Computed values

Within r2SCAN+rVV10, PdNb3 (space group Cmmm, orthorhombic) is found to have a volume of 17.2 Å³ per atom.

NaMgAsO4 (space group I-4) was studied in LDA (remark: doubtful: it includes the strain energy of another functional's geometry), where its energy of formation equals -2.10 eV per atom.

In2Ba3As3P (space group C2, monoclinic) was studied in HSE06, where its shortest distance from In to its first shell of neighbours equals 2.585 Å and its longest distance from In to its first shell of neighbours equals 2.730 Å.

Within MACE-MPA-0 (machine-learned potential), Zn6TaSc2 (space group P6/mmm, hexagonal) (remark: without LO-TO splitting) is found to have a top optical phonon of 235 cm⁻¹.

BiCdSrF (space group P4/nmm, tetragonal) was studied in HSE06, where its lattice constant a equals 4.531 Å, its lattice constant c equals 9.691 Å, its density equals 7.146 g/cm³, its mean distance to the nearest neighbour equals 2.778 Å, its shortest distance from Cd to its first shell of neighbours equals 2.986 Å and its longest distance from Cd to its first shell of neighbours equals 3.204 Å.

Within HSE06, HgPtTi (space group P4/nmm, tetragonal) is found to have a density of states within about 0.2 eV of the Fermi level of 0.492 states/eV per atom.

Cd2GeSe4 (space group I-4, tetragonal) was studied in r²SCAN, where its mean electron mass equals 0.15 electron masses.

AgPtTi6 (space group Pm-3, cubic) was studied in r2SCAN+rVV10, where its volume equals 16.1 Å³ per atom.

GaCd2AgTe4 (space group I-42m, tetragonal) (+1% biaxial strain in (001), no Poisson relaxation) was studied in PBEsol (remark: without LO-TO splitting), where its top optical phonon equals 189 cm⁻¹.

Within LDA, MgNbRuNi (space group F-43m) is found to have a density of states within about 0.2 eV of the Fermi level of 0.833 states/eV per atom and a mean Fermi velocity of 3.173 10⁵ m/s.

GeSi7 (space group R3, rhombohedral) was studied in r²SCAN, where its volume equals 18.6 Å³ per atom.

Within r2SCAN+D3(BJ)-ATM, RhRbS2 (space group P-3m1, trigonal) is found to have a calculated band gap of 1.38 eV.